MgIn2N2 (R-3m, #166) / r2SCAN / compression modulus: 115 GPa
Nb5Ge4 (Pnma, #62) / r2SCAN / calculated bandgap: 0.00 eV
Bi2Sn2S5 (Pnma, #62) / r2SCAN / magnetization M: 0.00 μB per atom
Sr16Hf15PoO48 (P-1, #2) / r²SCAN0 / E_form: -3.57 eV per atom
Rb2NiAl4Si2 (I4/mmm, #139) / r²SCAN+rVV10 / E_form: -0.23 eV per atom
Be2GaPN4 (Pc, #7) / r2SCAN / mean atomic volume: 8.6 Å3/atom
dimanganese trioxide (Mn2O3) (P-31c, #163) / r²SCAN+U / magnetization M: 0.00 μB per atom
IrCu (R-3m), (01-12) surface, slab: large / r2SCAN / *H2O adsorption energy ΔE from r2SCAN: -0.52 eV / *NH3 adsorption energy ΔE from r2SCAN: -1.12 eV / r2SCAN adsorption energy difference (H2O minus NH3): 0.59 eV
ZrSi (Immm) / r2SCAN / area-weighted mean surface energy from the Wulff construction: 1.34 J m⁻² / surface area fraction of the dominant form on the equilibrium crystal shape: 40 % / equilibrium morphology flatness: 1.47 / crystal elongation from the Wulff construction: 1.03 / sphericity (Wulff construction): 0.84 / 5 nm particle formation energy: -0.719 eV per atom
molybdenum(IV) telluride (MoTe2) (P-62c, #190) / r²SCAN+D4 / density ρ: 7.16 g/cm³ / E_compound − E_competing phases: 17 meV per atom; vs measured: MoTe2 (hexagonal, P63/mmc): density = 7.7 g/cm³ (298 K)
In7Ga8Al16IrO48 (P2, #3) / HSE06 / calculated bandgap: 2.61 eV
TaNi4Be (P4/nmm, #129), (001) surface plane, nonmagnetic calculation / r2SCAN / surface formation energy: 2.68 J m⁻²